First-principles data

Ni2Al2Se5 in P-3m1, trigonal, sheet, 1 ML / LDA (remark: not the ground state; doubtful) / DOS within ~0.2 eV of EF 0.396 states/eV per atom
CaCrO3, (001) film, around 8 Å in thickness / MVS (remark: not the ground state) / DOS within ~0.2 eV of EF 0.547 states/eV per atom / spin polarization near EF 100 % / largest atomic spin magnetic moment 2.491 μ_B
YRhPO(100) surface in P4/nmm, tetragonal, 5.9 Å thin film / MS-B86bl / DOS within ~0.2 eV of EF 0.479 states/eV per atom
ScHf3Pt2, (110) film, about 8 Å thick, orientation given in the ordered crystal's axes, with titanium in place of the outermost scandium / PBEsol / DOS within ~0.2 eV of EF 0.961 states/eV per atom / spin polarization near EF 4.78 % / largest atomic spin magnetic moment 0.688 μ_B
Ca2NiCu(11-20) surface in R3m, rhombohedral, 4.0 Å thin film / mBEEF / DOS within ~0.2 eV of EF 0.702 states/eV per atom
CaCuSn in P4/nmm / r2SCAN+D3(BJ)-ATM / DOS within ~0.2 eV of EF 0.457 states/eV per atom
Ga3Al2P3Sb2 in R3m, rhombohedral / PBEsol / DOS within ~0.2 eV of EF 0.032 states/eV per atom
Pd2Au2AgCu2 in C2/m, (001) surface, 17.7 Å film / optB88-vdW / DOS within ~0.2 eV of EF 0.310 states/eV per atom